According to r2SCAN+SOC, the neutral nitrogen vacancy (Vac_N) (site 3 of 4) in V2W3CN4 (space group No. 156) (40-atom supercell) has a DOS near EF (about ±0.4 eV) of 0.259 states/eV per atom. At the DFT-r2SCAN level, MnNi2Ga3(110) (space group No. 123) (3.9 Å thick) shows a DOS near EF (about ±0.2 eV) of 0.515 states/eV per atom, a spin polarisation in the vicinity of the Fermi level of -20.93 % and a maximum spin magnetic moment on a single atom of 4.121 μ_B. At the DFT-PBEsol level, an iron dopant on a copper site (FeCu) in LiCu2Si (space group No. 225) (1/16 substitution) shows a DOS near EF (about ±0.4 eV) of 0.261 states/eV per atom, a spin polarisation in the vicinity of the Fermi level of -6.04 % and a maximum spin magnetic moment on a single atom of 1.576 μ_B. At the HISS level, a neutral Sb interstitial in Ra2MgSb2 (space group Ibam) (30-atom cell) shows a total magnetization of the cell of 1 μ_B and a maximum spin magnetic moment on a single atom of 0.365 μ_B. At the DFT (LDA) level, a sheet of InSiTe3 (space group P-31m) (3 layers) shows an electron affinity χ of 4.85 eV. According to HLE16, Cd substituting for In in a sheet of In2Si2P3Br3 (16.7% Cd) (remark: doubtful) has a work function φ of 7.08 eV. At the DFT-HSE06 level, a thin film exposing the (100) face of YCu2Si2 (~8 Å thick, outermost Cu replaced by Au) shows a calculated electronic band gap of 0.00 eV. At the DFT-PBEsol level, the neutral platinum vacancy (VPt) (site 3 of 5) in NbMoPt14 (space group No. 123) (32-atom simulation cell, with respect to the elemental phases) shows a ΔEf of 2.10 eV. At the r2SCAN+SOC level, a tantalum dopant on a zirconium site (TaZr) in ZrZn3 (space group No. 221) (1/8 substitution) shows a ΔE_sub of 0.80 eV. According to DFT-PBEsol, Ni7Zn3(010) (space group No. 12) (7.2 Å thick) has a mean nearest-neighbour distance of 2.416 Å, a vertical distance between the film's topmost and bottommost nuclei of 5.577 Å and a minimum interatomic distance of 2.385 Å. According to DFT-PBEsol, the neutral aluminum vacancy (VAl) (site 2 of 3) in WAl3 (space group No. 25) (32-atom supercell, W-rich conditions) has a ΔEf of 1.92 eV. According to vdW-DF-C09, a gallium dopant on a boron site (GaB) in orthorhombic RuB2 (12.5% Ga substitution) has a DOS near EF (about ±0.4 eV) of 0.277 states/eV per atom. According to TASK, KPF6 (space group No. 148) has a calculated largest eigenvalue gap in the neighborhood of the Fermi level of 11.05 eV and a calculated highest occupied to lowest unoccupied eigenvalue gap of 11.05 eV. According to DFT-PBEsol, ordered Ga0.25Al0.75P0.75As0.25(11-20) (space group No. 156) (5.8 Å thick) has a surface energy σ of 0.88 J/m^2. According to DFT-r2SCAN, CaPbMo2O8 (space group No. 82) has a volume of 14.0 Å³ per atom. At the rMS-RPBEl level, ZrTaW4 (space group No. 186) shows a DOS near EF (about ±0.4 eV) of 0.604 states/eV per atom. At the vdW-DF3-opt2 level, BaAl2S2Se2 (space group No. 66) shows a calculated largest eigenvalue gap in the neighborhood of the Fermi level of 3.135 eV and a calculated highest occupied to lowest unoccupied eigenvalue gap of 3.135 eV. At the DFT (LDA) level, Co substituting for Si in SnSiGe2 (space group Amm2) (1 in 8) shows a calculated highest occupied to lowest unoccupied eigenvalue gap of 0.000 eV. According to DFT (LDA), a lead dopant on an aluminum site (Pb_Al) in V3Al2C (space group No. 213) (1/8 substitution) (remark: doubtful: it includes the strain energy of another functional's geometry) has a ΔE_sub of 2.45 eV. According to MACE-MPA-0 (machine-learned potential), FeAsO4 (space group No. 31) (remark: not the ground state) has an isotropic shear modulus μ (Hill approximation) of 49.62 GPa, a modulus of elasticity (Hill average) of 127.8 GPa, a νH of 0.287, a longitudinal wave speed cL in a polycrystal of 5.999 km s⁻¹, a transverse acoustic velocity vT in polycrystalline form of 3.277 km s⁻¹ and a ΘD (elastic) of 479.7 K. At the DFT-PBEsol level, CaRu2GeAs (space group No. 107) shows a calculated electronic band gap of 0.00 eV. At the DFT-HSE06 level, Sc4FeRh3(100) (space group No. 139) (6.7 Å thick) shows a calculated electronic band gap of 0.00 eV. According to DFT-HSE06, the neutral silicon vacancy (VSi) (site 3 of 11) in Ge3Si11 (space group No. 8) (28-atom supercell, Si-rich conditions) (remark: doubtful: it includes the strain energy of another functional's geometry) has a ΔEf of 3.87 eV. According to r2SCAN+rVV10, Ni3In4(110) (space group No. 12) (11.6 Å thick) has a DOS near EF (about ±0.2 eV) of 0.580 states/eV per atom.